Simulation summary

crystal	symmetry	system	functional	remark	result	experiment
perovskite strontium tin oxide	Pnma	-	HSE	-	theoretical energy gap 3.62 eV	optical gap = 4.06 eV (perovskite)
GdAgMg8Hg22Te32	Cm	-	r2SCAN+rVV10	the magnetic order is undecided	maximum on-site magnetic moment 7.05 Bohr magnetons; magnetization 0.04 T; energy by which FM order is favored over the best competing order 0.0 meV per magnetic atom	-
PtTl	P6/mmm	(10-10) surface	r2SCAN+rVV10	-	surface energy γ 1.12 J/m²	-
Cu2TeBr	R3m	-	rev-vdW-DF2	-	formation energy from the elements -0.12 eV/atom	-